Simulation summary

With r2SCAN on HSE06 geometries, we obtain for the vacancy–O complex (V_Ga–O_N) in GaN (charge -1, spin 1/2, about C1 symmetry, nucleus: N with 4 Ga at 1.95 to 1.96 Å, 2.98 Å from the atom with the most spin) (remark: in a test radical the isotropic part was over 25% off the all-electron value) a ¹⁴N Fermi contact hyperfine constant of 4.47 MHz and a ¹⁴N dipolar HFCC A_dip (A∥ = A_iso + 2A_dip) of 2.32 MHz.

Calculations on Ge on Si's site next to interstitial O in beta-Si3N4 [P63/m] (charge -1, spin 1/2, about C1 symmetry, nucleus: N with 3 Si at 1.74 to 1.75 Å, 2.54 Å from the atom with the most spin) with PBEsol on HSE06 geometries (remark: this charge is never the stable one) yield a ¹⁴N Fermi contact hyperfine constant of 4.23 MHz, a ¹⁴N dipolar HFCC A_dip (A∥ = A_iso + 2A_dip) of 3.77 MHz, a ¹⁴N nuclear quadrupole coupling constant of -2.11 MHz and a net spin within the atom's Voronoi cell of 0.067 electrons.

Calculations on a P dopant on an Al site (P_Al) in AlN (charge +1, spin 1/2, about Cs symmetry, nucleus: N with 1 P at 1.75 Å and 3 Al at 1.93 to 1.98 Å, 1.75 Å from the atom with the most spin, mean of 2 alike) with r2SCAN on HSE06 geometries (remark: this charge is never the stable one; in a test radical the isotropic part was over 25% off the all-electron value) yield a ¹⁴N Fermi contact hyperfine constant of 58.9 MHz and a ¹⁴N dipolar HFCC A_dip (A∥ = A_iso + 2A_dip) of 4.58 MHz.

Calculations on Zn on Si's site in Si2N2O [Cmc21] (charge +1, spin 3/2, about C1 symmetry, nucleus: N with 2 Si at 1.74 to 1.75 Å and 1 Zn at 1.97 Å, with the most spin, mean of 2 alike) with r2SCAN on HSE06 geometries (remark: not fully relaxed; in a test radical the isotropic part was over 25% off the all-electron value) yield a ¹⁴N Fermi contact hyperfine constant of 17.8 MHz and a ¹⁴N dipolar HFCC A_dip (A∥ = A_iso + 2A_dip) of 11.6 MHz.